Simulation summary

According to rSCAN, MoSi₆Ti₂ in No. 21 has a calculated energy gap of 0.00 eV.

According to r2SCAN+D3(BJ)-ATM, CSn in No. 136 (remark: doubtful) has an ε(0) of 12.4.

According to r²SCAN, Cu₂InO₄Sc in No. 12 has a V/N of 13.3 Å^3/atom.

According to PET-OMat-S (machine-learned potential), CuLa₂ in No. 140 has a V/N of 28.4 Å^3/atom.

At the HSE06+D3(BJ) level, LaH2I in R-3m (+4.5% shear strain between [11-20] and [1-100]) (remark: without LO-TO splitting) shows a maximum zone-center phonon frequency (no LO-TO splitting) of 1133 cm⁻¹.

At the PBEsol level, BeSeTe₄Zn₄ in No. 44 (+0.75% isotropic strain within the (001) plane) shows an ε(0) of 11.2.

At the RPA@r2SCAN level, BaCdPt₂ in No. 166 shows a formation energy of -0.57 eV per atom.

According to TASK, CaKP in No. 129 has an electron effective mass of 1.01 m₀.

According to N12, CdMgPtSb in No. 216 has a wavenumber of the lowest-lying optical phonon at the Brillouin zone centre (negative if imaginary) of 39.30 cm⁻¹.

According to GFN1-xTB (tight binding), ordered AlAs₀.₈Sb₀.₂ in No. 44 (remark: without LO-TO splitting) has a maximum zone-center phonon frequency (no LO-TO splitting) of 370 cm⁻¹.

At the PBEsol level, ordered CdBr₂.₅Cl₀.₅ in No. 5 shows an electron effective mass of 0.86 m₀.

According to LDA, ordered CdSe₀.₇₅Te₀.₂₅ in No. 166 has a calculated energy gap of 0.00 eV.